Computed values

amorphous InGaZnO4 (cooled at 3 K/ps), Ga atom (bonded to 4 O; 3.92 Å from the defect) at an O vacancy holding one H (charge +1; as H on metal; the missing O was bonded to 2 Ga and 1 Zn; nearest metals Ga at 1.7 Å, Zn at 1.8 Å, Ga at 2.1 Å, Zn at 3.6 Å and In at 3.6 Å) / r2SCAN (remark: such values missed their lab check; a learned potential made the glass; includes a lasting rearrangement of the glass; the sign means little, as η is near 1) / quadrupole coupling C_Q of ⁷¹Ga: -24.6 MHz / field-gradient asymmetry η: 0.93
HCOOH/a-SiO2 with 4.1 surface Si-CH3 groups per nm², coverage 0.69 × 10¹⁴ cm⁻², molecular state / r²SCAN+rVV10 (remark: one small patch, and a learned potential made the glass; at best metastable, as a reacted form is lower in r2SCAN+rVV10) / net Bader charge on the adsorbate: -0.02 e / vacuum level shift on adsorption: 0.23 eV